Computed values

Compound & Space group & System & Functional & Remark & Result \\
\hline
Cs2RbNbOF5 & I4mm & +2% biaxial strain in the (100) plane, other dimensions held & TM & - & density of states N(E) averaged over approximately E_F ± 0.2 eV 0.552 states/eV per atom \\
Ni9ScLa2 & R-3m & - & DFT (PBEsol) & - & E_f -0.32 eV/atom \\
Al2Ga3InN6 & C222 & - & evGW0@PBEsol & - & calculated electronic band gap 2.99 eV \\
SnZn3CdO6 & R3m & +2.25% shear, axes [1-100] and [0001] & DFT (PBEsol) & - & strain energy 0.628 meV atom⁻¹; σ_shear 0.715 GPa \\
Y5O7 & C2/m & +4.5% axial strain in the [010] direction & HISS & - & density of states N(E) averaged over approximately E_F ± 0.4 eV 0.131 states/eV per atom; strain energy 21.36 meV atom⁻¹; uniaxial stress (+ tensile, − compressive) 11.03 GPa \\
C18H12P4 & P-1 & at a pressure of 3 GPa & r2SCAN0 & doubtful & calculated direct gap E_g,dir 1.482 eV \\
AsCl3 & R-3 & at 3 GPa & rev-vdW-DF2 & - & frequency of the lowest Γ-point optical mode (negative values denote imaginary frequencies) 78.23 cm^-1 \\
Cu2MgCaAs2 & P-3m1 & at the lattice parameters of CaMgCu2P2 & PBEsol+D3(BJ) & - & density of states N(E) averaged over approximately E_F ± 0.2 eV 0.089 states/eV per atom \\